First-principles data

orthorhombic TiMoSi (space group No. 62), Mo_Ti[0] center, 24-atom cell by r²SCAN -> average outward relaxation of the first-neighbor shell around the defect -0.007 angstrom, maximum host-atom displacement Δr_max 0.022 angstrom
orthorhombic Sr2CuSO2 (space group No. 71) by MS-PBEl (remark: doubtful: it includes the strain energy of another functional's geometry) -> formation enthalpy -1.61 eV/atom
monoclinic Mg2Zn2S3Se (space group No. 6), v_Mg[0] center (next to 4 S), 32-atom cell by r²SCAN -> total spin magnetic moment of the cell 1.923 μ_B, highest spin magnetic moment among all atomic sites 0.280 μ_B
Ti2Ta2Nb2C3 (space group C2/m), (001) surface, 21.7 Å film by GGA-PBEsol -> surface energy σ 2.69 J/m^2
Nb2CoSi2 (space group C2/m), Al substituting for Co, 1 in 6 by r²SCAN+rVV10 -> D(E) averaged from about 0.4 eV below to about 0.4 eV above EF 0.471 states/eV per atom
orthorhombic IrRh2In3 (space group No. 65) by GGA-PBEsol -> lowest optical-branch frequency at the BZ center (negative for an imaginary mode) 82.59 1/cm
monoclinic ZrFe5Ga7 (space group No. 8), Zr_Fe[0] center (next to 4 Fe and 6 Ga), 26-atom cell by r²SCAN -> D(E) averaged from about 0.4 eV below to about 0.4 eV above EF 0.462 states/eV per atom, spin polarisation of the electronic states near the Fermi level -16.44 %, total spin magnetic moment of the cell 18.02 μ_B, highest spin magnetic moment among all atomic sites 2.636 μ_B
Sc5Sb4S (space group I4/mmm), (110) surface, 11.4 Å film by GGA-PBEsol -> D(E) averaged from about 0.2 eV below to about 0.2 eV above EF 0.273 states/eV per atom
tetragonal HfZrAu2Ge4 (space group No. 99) by HSE -> D(E) averaged from about 0.4 eV below to about 0.4 eV above EF 0.349 states/eV per atom
CaCrMnP2 (space group I-4m2), Na substituting for Ca, 1 in 5 by GGA-PBEsol -> a-axis length 3.819 angstrom, unit-cell parameter c 10.05 angstrom, average distance from the dopant site to its 16 nearest neighbors 3.070 angstrom, change in average atomic volume -0.511 %
monoclinic Ag2GaAl6 (space group No. 12), Ga_Al[0] center (next to 4 Ag, 7 Al and 1 Ga), 27-atom cell, from the pure elements by SevenNet-0 (machine-learned potential) -> ΔEf 0.05 eV
orthorhombic V2Cr2GaSe8 (space group No. 44), (110) face, 15.1 Å film by HSE -> net magnetization 0.69 μB/atom